Simulation summary

1. Ca5Fe2Ge2 (Pbam): PBE ΔEf -0.15 eV per atom
2. NaSbO3 (P4/mbm): PBEsol ΔEf -1.54 eV per atom
3. monoclinic Hf3Nb3C2N4 (C2/m): AM05 (remark: doubtful: it includes the strain energy of another functional's geometry) ΔEf -1.43 eV per atom
4. rocksalt zirconium nitride (Fm-3m): PBE ΔEf -1.78 eV per atom; vs experiment: formation enthalpy = -368.4 kJ/mol (B1)
5. cubic HgSn2 (Fm-3m): PBEsol ΔEf 0.07 eV per atom
6. Y3Ni4Sn2Ge2 (Immm): PBE ΔEf -0.62 eV per atom
7. orthorhombic cobalt monophosphide: PET-OMat-S (machine-learned potential) ΔEf -0.60 eV per atom; vs experiment: formation enthalpy = -125.5 kJ/mol (MnP type, from red phosphorus)
8. orthorhombic ordered Na0.5Li0.5Si (Imm2): PBEsol ΔEf 0.31 eV per atom